A sheet of LuScS2Br2 [Pmm2] (1 layer) was studied in optB88-vdW, where its hole mass (harmonic mean over directions) equals 0.441 m_e. BeZn3Se2S2 [Cmm2] was studied in r2SCAN, where its hole mass (harmonic mean over directions) equals 0.447 m_e, its shear modulus (Hill average) equals 38.00 GPa, its Young's modulus (Hill average) equals 97.54 GPa, its energy of mixing from BeZn3Se4 and BeZn3S4 in the P-43m structure equals 10.95 meV/atom, its Poisson's ratio (Hill average) equals 0.284 and its longitudinal speed of sound in a polycrystal equals 5.283 km/s. Within PBEsol, Mn2 O8 S1 Se1 [No. 38] is found to have a hole mass (harmonic mean over directions) of 1.146 m_e, a largest spin moment on one atom of 4.035 μB and an energy of mixing from MnSO4 and MnSeO4 in the Cmcm structure of 5.752 meV/atom. Within PBEsol, Hg2 Mg1 Te5 Zn2 [No. 160] (remark: doubtful: the gap is so narrow that the bands may be inverted) is found to have a hole mass (harmonic mean over directions) of 0.070 m_e.